Simulation summary

Compound  Symmetry  Method  Remark  Energy of mixing from Si and C in the Fd-3m structure [meV/atom]
Si3C  P-4m2  Tersoff (force field)  doubtful: the cell and its end members may not have kept one structure  155.6
cubic SiC7  P-43m, No. 215  DFT-LDA  doubtful: it includes the strain energy of another functional's geometry  436.3